Computed values

compound	space group	theory	atomic volume [Å³/atom]
Hf₃Fe₈Zn	R3m	r2SCAN	14
TiCoGa₅	P4/mmm	r2SCAN	15
Sc₂BeSi₃	P6/mmm	r2SCAN	16
Ba₄P₂O	Cmce	r2SCAN+rVV10	31